Simulation summary

1. Ca4YIn5 in P4/mmm, (110) surface, 8.0 Å film: HSE06 computed bandgap 0.00 eV
2. CdHg4ZnS6 in Cm, (010) surface, 18.4 Å film: PBEsol ionization energy 5.73 eV